At the r2SCAN+rVV10 level, a (123̄0)-oriented surface of Hf₃CsTe₃ (space group P6₃/m) shows a surface energy of 0.27 J/m2.
According to r2SCAN+rVV10, the (011) surface of RbAuSe (space group Cmcm) has a surface energy of 0.36 J/m2.